According to harmonic transition-state theory on r2SCAN+rVV10//rev-vdW-DF2, the reaction of adsorbed Si₂H₆ with adsorbed F to give adsorbed SiH₃SiH₂ and adsorbed HF on Ru(0001) pre-covered with 11.8 F atoms per nm² (in-plane cell area 1.02 nm²) (remark: the same calculation in rev-vdW-DF2 missed its lab check on clean surfaces' barriers; it may split as it lands; only an estimate, as no saddle converged) has a log10 of the forward rate constant in s⁻¹ at 200 °C, per site at unit coverages of 11.8, a log10 of the forward rate constant in s⁻¹ at 300 °C, per site at unit coverages of 12.1 and a log10 of the forward rate constant in s⁻¹ at 400 °C, per site at unit coverages of 12.2.

According to binary-encounter-Bethe (BEB) theory on G0W0 levels//ωB97X-D3(BJ), gaseous MoCl(NMe2) (name: chloro(dimethylamido)molybdenum) (remark: not checked against measurements) has a σ_max (total electron-impact ionization) of 18.4 Å² and an electron energy at the ionization cross section maximum of 69 eV.

At the RPBE on rescaled r2SCAN geometries level, a free-standing 0.77 nm thick (0001) film of Al3Ir (P63/mmc) (6 atomic layers, both faces Al-terminated and cut 1.32 Å above the next Al/Ir layer) (remark: this method missed its lab check on elements' work functions) shows a work function of 3.63 eV.

According to hybrid DFT (HSE06), a Cu interstitial defect paired with Ca on the Al site in α-aluminium oxide (charge -1, spin 1/2, about C3 symmetry, nucleus: Cu with 6 O at 2.10 to 2.24 Å and 1 Al at 2.14 Å, part of the defect, 2.14 Å from the atom with the most spin) (remark: this charge is never the stable one) has an atomic spin population (Voronoi partitioning) of 0.224 electrons, a local s-channel spin population (PAW-sphere projection) of 0.075 electrons, a l = 1 component of the spin population in the atom's PAW sphere of 0.030 electrons and a Nd↑ − Nd↓ in the atom's PAW sphere of 0.042 electrons.

According to DFT (r2SCAN), a Zn atom (bonded to 4 O; 3.17 Å from the defect) at interstitial H (charge +1; as a hydroxyl; nearest metals Zn at 2.4 Å, Zn at 2.5 Å, Zn at 2.6 Å, Ga at 2.9 Å and Zn at 3.2 Å) in a-InGaZnO (In:Ga:Zn = 2:1:3) (remark: not checked against measurements; a learned potential made the glass; includes a lasting rearrangement of the glass; without the cell's charged background, about 0.2 eV higher per unit of positive charge; with the core hole its sign may differ) has an initial-state Zn 1s binding energy relative to the average for zinc in the defect-free film of 0.13 eV and a defect-induced initial-state shift in the Zn 1s binding energy of the same atom of -0.07 eV.

At the HISS level, S on Si's site with added H near the interface of SiO2 on Si0.75Ge0.25(001) strained to Si (depth in Si₀.₇₅Ge₀.₂₅ = 3.9 Å, relative to interface 1) (remark: one site in one model; not checked against measurements) shows a passivation energy referenced to molecular H₂ (negative = exothermic, EF at mid-gap of Si₀.₇₅Ge₀.₂₅) of -0.66 eV.

According to DFT (r2SCAN), diffusion of the pair of substitutional Ti and a vacancy on Al sites along the (112)[1-10] symmetric tilt grain boundary in θ-CuAl2 (remark: not checked against measurements; the defect's lowest form includes an antisite, and might come apart; a path might leave an antisite behind; a lower path may exist) has a migration energy along [11̄0] of 1.96 eV, a migration energy along [111̄] of 1.96 eV, a lowest-direction migration energy relative to bulk of 0.46 eV and a migration barrier in the easiest direction minus the bulk's, plus the segregation energy of -0.02 eV.

At the DFT (r2SCAN) level, a Zn atom (bonded to 4 O; 3.09 Å from the defect) at an O vacancy holding one H (charge +1; as H on metal; the missing O was bonded to 4 Zn; nearest metals Zn at 1.9 Å, Zn at 2.0 Å, Zn at 2.1 Å, Zn at 3.1 Å and Zn at 3.1 Å) in non-crystalline In-Zn oxide of metal composition In:Zn = 1:5 (remark: not checked against measurements; a learned potential made the glass; without the cell's charged background, about 0.2 eV higher per unit of positive charge; with the core hole its sign may differ) shows an initial-state Zn 1s binding energy relative to the average for zinc in the defect-free film of -0.04 eV and a defect-induced initial-state shift in the Zn 1s binding energy of the same atom of -0.17 eV.

According to r2SCAN ΔSCF on r2SCAN+rVV10 geometries, a Pt atom (in C3H9Pt; bonded to 3 C, and to 4 Al of the surface) of reacted Pt(MeCp)Me3 (split into C3H9Pt (on Al) and C6H7 (on Al)) on adsorbate-free Al(111) (surface concentration Γ = 0.91 nm⁻²) (remark: not checked against measurements; other products may be lower; less sure for a transition metal in a compound) has a core-level Pt 4f7/2 binding-energy shift (relative to Pt bonded to 8 C in gaseous Pt(MeCp)Me3, after adding the adsorbate-free surface's work function) of -2.03 eV, an initial-state part of the Pt 4f7/2 shift (relative to Pt bonded to 8 C in gaseous Pt(MeCp)Me3, after adding the adsorbate-free surface's work function) of 0.62 eV and a final-state (screening) part of the Pt 4f7/2 shift (relative to Pt bonded to 8 C in gaseous Pt(MeCp)Me3, after adding the adsorbate-free surface's work function) of -2.65 eV.

At the DFT-PBEsol level, a substitutional Si dopant paired with a substitutional B dopant in diamond-cubic germanium (at the measured lattice, charge -1, C3v symmetry, local vibrational mode: the 3rd highest of 4, 2-fold degenerate) shows a vibrational wavenumber in the harmonic approximation using a cell with 64 sites and a single k point of 339 cm⁻¹.

At the transition-state theory on RPBE with PBEsol's prefactor level, a single Ir adatom at a close-packed step on the Nb(110) surface (remark: the same calculation in r2SCAN+rVV10 missed its lab check on barriers; the adatom is metastable, as it's lower once it enters or rearranges the surface; the slab's magnetism may be an artefact) shows a hopping rate per path along the step edge, at its foot, at 25 °C of 1300 s⁻¹, a hopping rate per path along the step edge, at its foot, at 100 °C of 87000 s⁻¹, a hopping rate per path along the step edge, at its foot, at 250 °C of 1.1e+07 s⁻¹ and a hopping rate per path along the step edge, at its foot, at 400 °C of 1.5e+08 s⁻¹.

At the DFT (LDA) level, a HfSSe (S-Hf-Se from the bottom) on HfS₂ bilayer as its top layer slides from the AbC AbC into the AbC BcA stacking (sites labeled bottom to top, uppercase for anions and lowercase for cations, strained to the same lattice parameter) (remark: not checked against measurements) shows a peak shear stress τ_max, sliding from the AbC AbC stacking of 565 MPa.